First-principles data

compound; symmetry; system; functional; E_vac − E_VBM [eV]
Rb2RhCo2S4; Fmmm; (110) surface, 4.9 Å film; PBEsol; 3.2
Al₂Ga₃As₅; #119; (100) slab, film thickness 6.0 Å; TM; 5.2